Calculated properties

When orthorhombic Mg2CaSe2S (Imm2) is calculated with DFT (LDA) (remark: doubtful: it includes the strain energy of another functional's geometry), the ΔE_mix vs. Immm CaMg2S3 and Immm CaMg2Se3 is 9.098 meV per atom.